According to TPSS, BaPbAsBr in Pmm2 (on the lattice of BaPbAsI) has a calculated direct gap Eg,dir of 1.189 eV.
At the MACE-MPA-0 (machine-learned potential) level, tetragonal Ag2Cu5Mn3 in P4/mmm (remark: without LO-TO splitting) shows a highest optical phonon frequency at Γ of 224 cm-1.
According to PBEsol, 4H-SiC in P63mc (started as P63mc (form 2)) has a ρ_calc of 3.216 g/cc, a ⟨dNN⟩ of 1.886 Å, a lattice parameter a of 3.080 Å, a unit-cell parameter c of 10.08 Å and a minimum distance from Si to any other atom of 1.884 Å. In the lab, it shows a density of 3.16 g/cm³ (4H) and a = 3.08 Å (4H, may contain about 1 at% Al, X-ray diffraction).
According to PBEsol, WNi3GeSi3 in Pm has an electronic DOS in a window of about ±0.2 eV centered on the Fermi energy of 0.407 states/eV per atom.
At the HSE06@PBE level, orthorhombic AlB3N3Sb in Imm2 shows a calculated VBM–CBM gap of 1.28 eV.
According to PBEsol, a sheet of Hf2SSe3 (+0.8% uniaxial strain along the shortest lattice vector) has a hole conductivity effective mass (directional harmonic mean) of 0.182 m0, a strain energy of 0.400 meV per atom and a uniaxial stress as force per unit width (positive for tension) of 0.579 N/m.
At the PBE level, monoclinic AlIn5P6 in Pm (+2% (001) biaxial strain, out-of-plane dimension fixed) shows a hole conductivity effective mass (directional harmonic mean) of 0.129 m0, a strain energy of 9.269 meV per atom and a mean in-plane normal stress in the tension-positive convention of 2.814 GPa.
At the r2SCAN level, Hf2NbTiO8 in I-42m shows a cell volume per atom of 10.7 A^3/atom.